Calculated properties

r²SCAN on HSE06 geometries run on monoclinic ZnGaInO4 [P2/m, No. 10], pair made of interstitial O and a substitutional Mg impurity at the Zn site (O_i–Mg_Zn), Ga and Zn ordered in rows, charge +1, spin 1/2, about Cs symmetry, nucleus: In with 6 O at 2.08 to 2.24 Å, 2.23 Å from the atom with the most spin, mean of 2 alike finished: NQCC of ¹¹⁵In = 186 MHz, Voronoi spin population of the atom = -0.002 electrons
PBEsol on HSE06 geometries run on c-In2O3, pair made of a missing O atom and a substitutional Mg impurity at the In site (VO–MgIn), charge +2, spin 1/2, on the In site with 6 O at a mean 2.19 Å, about C1 symmetry, nucleus: In with 6 O at 2.17 to 2.19 Å, 3.68 Å from the atom with the most spin finished: NQCC of ¹¹⁵In = 145 MHz, Voronoi spin population of the atom = -0.003 electrons